DFT-r2SCAN gives BaPdPtGa5 (space group Imm2, no. 44) a Ga 4s orbital occupancy per atom of 1.2, an occupied Ga 4s band centre relative to E_F of -6.30 eV, a Ga 4p orbital occupancy per atom of 2.1 and an occupied Ga 4p band centre relative to E_F of -3.45 eV. r2SCAN+rVV10 predicts that MFM-300(V) (C16H8O10V2) has a V 3d orbital occupancy per atom of 3.1, an occupied V 3d band center relative to the valence band maximum of -2.24 eV, a H 1s orbital occupancy per atom of 0.5, an occupied H 1s band center relative to the valence band maximum of -6.71 eV, a C 2p orbital occupancy per atom of 2.4 and an occupied C 2p band center relative to the valence band maximum of -5.81 eV. DFT-r2SCAN gives Na2PbPuS4 (space group P2/m, no. 10) a S 3p orbital occupancy per atom of 4.7 and an occupied S 3p band center relative to the valence band maximum of -2.24 eV. r2SCAN+rVV10 predicts that InCr2V2Te8 (space group Imm2) has an In 5s orbital occupancy per atom of 1.1, an occupied In 5s band centre relative to E_F of -6.60 eV, an In 5p orbital occupancy per atom of 1.8, a Cr 3d orbital occupancy per atom of 4.9, an occupied Cr 3d band centre relative to E_F of -2.13 eV and a V 3d orbital occupancy per atom of 3.8. DFT-r2SCAN predicts that Y3InO6 (space group R-3, no. 148) has an O 2p orbital occupancy per atom of 5.0 and an occupied O 2p band center relative to the valence band maximum of -1.45 eV. DFT-r2SCAN gives Ta8B11 (space group Imm2) a Ta 5d orbital occupancy per atom of 3.9, an occupied Ta 5d band centre relative to E_F of -3.92 eV, a B 2p orbital occupancy per atom of 2.5 and an occupied B 2p band centre relative to E_F of -5.51 eV. DFT-r2SCAN gives AgScHfS4 (space group Imma, no. 74) an Ag 4d orbital occupancy per atom of 9.8, an occupied Ag 4d band center relative to the valence band maximum of -3.13 eV, a Sc 3d orbital occupancy per atom of 1.6, a Hf 5d orbital occupancy per atom of 2.5, a S 3p orbital occupancy per atom of 4.8 and an occupied S 3p band center relative to the valence band maximum of -2.92 eV. r2SCAN+rVV10 predicts that C12H24CdN10O10 (space group P-1, no. 2) has a N 2p orbital occupancy per atom of 3.3, an occupied N 2p band center relative to the valence band maximum of -4.46 eV, a H 1s orbital occupancy per atom of 0.5 and an occupied H 1s band center relative to the valence band maximum of -5.82 eV. DFT-r2SCAN predicts that La2AgSn3 (space group Fmmm, no. 69) has a La 5d orbital occupancy per atom of 2.2, an occupied La 5d band centre relative to E_F of -1.98 eV, a La 4f orbital occupancy per atom of 0.1, an occupied La 4f band centre relative to E_F of -1.61 eV, an Ag 4d orbital occupancy per atom of 9.8 and an occupied Ag 4d band centre relative to E_F of -5.48 eV. r2SCAN+U+rVV10 gives Cs3CuCd2Cl9 (space group C2/m, no. 12) a Cs 5p orbital occupancy per atom of 6.0, an occupied Cs 5p band center relative to the valence band maximum of -6.02 eV, a Cu 3d orbital occupancy per atom of 9.3, an occupied Cu 3d band center relative to the valence band maximum of -3.44 eV, a Cd 4d orbital occupancy per atom of 10 and an occupied Cd 4d band center relative to the valence band maximum of -7.06 eV. DFT-r2SCAN gives La3NiSn7 (space group Amm2, no. 38) a La 5d orbital occupancy per atom of 2.3, an occupied La 5d band centre relative to E_F of -2.32 eV, a La 4f orbital occupancy per atom of 0.2, an occupied La 4f band centre relative to E_F of -1.42 eV, a Ni 3d orbital occupancy per atom of 8.9 and an occupied Ni 3d band centre relative to E_F of -2.11 eV. r2SCAN+rVV10 predicts that C33H34BLiN2O6 (space group P1, no. 1) has a N 2p orbital occupancy per atom of 2.9, an occupied N 2p band center relative to the valence band maximum of -4.34 eV, a H 1s orbital occupancy per atom of 0.7 and an occupied H 1s band center relative to the valence band maximum of -5.33 eV. DFT-r2SCAN gives LaFeGeSi (space group P2_1/m, no. 11) a La 5d orbital occupancy per atom of 2.3, an occupied La 5d band centre relative to E_F of -2.69 eV, a La 4f orbital occupancy per atom of 0.2, an occupied La 4f band centre relative to E_F of -1.77 eV, a Fe 3d orbital occupancy per atom of 6.9 and an occupied Fe 3d band centre relative to E_F of -2.20 eV. r2SCAN+rVV10 predicts that Cs2CdSiSe4 (space group Fddd) has a Cs 5p orbital occupancy per atom of 6.0, an occupied Cs 5p band center relative to the valence band maximum of -8.27 eV, a Cd 4d orbital occupancy per atom of 10, an occupied Cd 4d band center relative to the valence band maximum of -7.95 eV, a Si 3p orbital occupancy per atom of 2.3 and a Se 4p orbital occupancy per atom of 4.9. DFT-r2SCAN gives Sc2Pd2GaAl3 (space group Cm, no. 8) a Ga 4p orbital occupancy per atom of 2.5, an occupied Ga 4p band centre relative to E_F of -2.98 eV, an Al 3p orbital occupancy per atom of 2.3 and an occupied Al 3p band centre relative to E_F of -3.02 eV. r2SCAN+U predicts that Ba2Co9O14 (space group R-3, no. 148) has a Ba 5p orbital occupancy per atom of 5.9, an occupied Ba 5p band center relative to the valence band maximum of -11.49 eV, a Co 3d orbital occupancy per atom of 7.2, an occupied Co 3d band center relative to the valence band maximum of -2.52 eV, an O 2p orbital occupancy per atom of 5.1 and an occupied O 2p band center relative to the valence band maximum of -3.46 eV.